{"compound": "AsS2", "space_group": "P-1", "method": "r²SCAN and r²SCAN+rVV10", "low-frequency dielectric constant": 18.7}
{"compound": "AgAuF7", "space_group": "Pnma", "method": "r²SCAN and HSE06", "remark": "has imaginary modes", "low-frequency dielectric constant": 4.6}